Simulation summary

orthorhombic Sc₃InBi₂O₄ (space group No. 38); HSE06 (remark: doubtful: the cell and its end members may not have kept one structure); mixing energy relative to Sc₂BiO₂ and In₂BiO₂ in the I4/mmm structure: -9.363 meV per atom